Calculated properties

## W substituting for Ni at the (110) twin boundary in MnP-type NiSi, one solute atom per 0.68 nm²
PBEsol results
remark: not checked against measurements
segregation energy from a substitutional site in bulk NiSi (negative if bound) (most stable site): -0.41 eV